Simulation summary

Compound & Space group & System & Functional & Remark & Result \\
\hline
bare Cu(111) & - & F atom (bonded to Si; one of 2 alike) of intact adsorbed SiF2, coverage 1.14 per nm² & r2SCAN on r2SCAN+rVV10 geometries & - & Bader charge of F (ground state) -0.85 e; Bader charge of F (with the core hole, counting its charge) -0.08 e; adsorbate's gain of Bader electrons with the core hole (which overstates the charge transfer) 0.79 \\
F/a-HfO$_2$ at 6.7 F atoms nm⁻² & - & F atom (bonded to Mo; one of 3 alike) of intact adsorbed MoF6, areal coverage of 0.84 per square nanometer & r2SCAN on r2SCAN+rVV10 geometries & one small patch, and a learned potential made the glass; the surface is metastable, as it has a lower form; a bond of the surface opens & Bader charge of F (ground state) -0.54 e; range of the initial-state F 1s shifts over the like atoms (highest less lowest) 0.19 eV \\
(110)-oriented GaAs whose outermost Ga atoms each carry one OH and whose outermost As atoms each carry one H & - & F atom (in F5W; bonded to W; F-W 1.85 Å; one of 4 alike) of the adsorbed product of the step O-H* + WF6 → O-WF5* + HF, areal coverage of 0.74 per square nanometer & r2SCAN on r2SCAN+rVV10 geometries & the surface is metastable, as it has a lower form; the product may have lower forms; less sure, as electrons probably drifted into a level that the hole pulls down & Bader charge of F (with the core hole, counting its charge) 0.05 e; adsorbate's gain of Bader electrons with the core hole (which overstates the charge transfer) 0.29 \\
niobium metal & Im$\bar{3}$m & fluorine interstitial at a coherent twin boundary (CTB) lying on (112), after shear displacement parallel to the boundary plane, starting from the ideal structure & r2SCAN & - & Bader charge of F (on the lowest site in the fault) -0.86 e; distance from F to its nearest atom (on the lowest site in the fault) 2.058 Å; Bader charge of F (far from the fault) -0.87 e; distance from F to its nearest atom (far from the fault) 2.078 Å; relaxation volume (far from the fault) 10.8 Å³ \\
pristine W(110) & - & F atom (bonded to W; F-W 1.84 Å; one of 2 alike) of intact adsorbed WF6, areal coverage of 0.88 per square nanometer & r2SCAN on r2SCAN+rVV10 geometries & at best metastable, as a reacted form is lower & Bader charge of F (ground state) -0.58 e; Bader charge of F (with the core hole, counting its charge) 0.03 e; adsorbate's gain of Bader electrons with the core hole (which overstates the charge transfer) 0.79 \\
bare anatase TiO2(101) & - & F atom (bonded to Xe, and to Ti of the surface) of intact adsorbed XeF2, coverage 0.86 per nm² & r2SCAN on r2SCAN+rVV10 geometries & at best metastable, as a reacted form is lower & Bader charge of F (ground state) -0.65 e \\
additional F atom in a-W$_2$C & - & in one cell, at the most stable site, with nearby atoms W 2.21, W 2.25, W 2.39, C 2.50, W 2.62, W 2.79 Å away & r2SCAN & a most stable site has a host atom moved to another place, and a lower one may have been missed; a learned potential made the glass & Bader charge of F -0.81 e; rough partial volume of F 8.7 Å³; largest displacement of a host atom (one of C) 2.18 Å \\